Calculated properties

compound & symmetry & case & theory & remark & result \\
\hline
PbMgSSe & P-4m2 & on the lattice of CdMgSSe & GW (G0W0@r2SCAN) & - & computed smallest direct gap 0.912 eV \\
Cd4SnSe5 & I-4 & - & r2SCAN+rVV10+SOC & - & computed smallest direct gap 1.682 eV \\
BeKAs & P-6m2 & - & HSEsol & - & computed smallest direct gap 1.759 eV; hole mass (harmonic mean over directions) 0.365 m_e \\
ordered Ba0.75Ca0.25O & Cmmm & keeping the Sr3CaO4 lattice & HSE06 & - & computed smallest direct gap 2.309 eV \\
YLiTe2 & R3m & - & HSE06+D3(BJ) & - & computed smallest direct gap 2.742 eV; hole mass (harmonic mean over directions) 0.907 m_e \\
La2O2Se & I4/mmm & under biaxial strain of +1% in the (001) plane, other dimensions fixed & DD-RSH-CAM & - & computed smallest direct gap 3.914 eV \\
BaC2 & C2/m & keeping the CaC2 lattice & DD-r2SCANH & doubtful: a control may not isolate what it is meant to, or may not be quite as described & computed smallest direct gap 2.787 eV \\
Ti2ZrS4Se2 & P3m1 & on the lattice of Hf2ZrS4Se2 & LDA & doubtful: the gap is so narrow that the bands may be crossed or inverted & computed smallest direct gap 0.048 eV \\
Be2MgP2 & P-3m1 & - & GW (G0W0@r2SCAN) & - & computed smallest direct gap 3.753 eV \\
changchengite (BiIrS) & - & - & TASK & - & computed smallest direct gap 1.506 eV \\
Rb2PtSe2 & Immm & +2.4% biaxial strain in the (100) plane & B3LYP & - & computed smallest direct gap 2.863 eV; energy relative to the unstrained cell 5.531 meV/atom; mean in-plane stress, positive in tension 1.124 GPa \\
BeCd2S3 & I-4m2 & - & r²SCAN & - & computed smallest direct gap 2.130 eV \\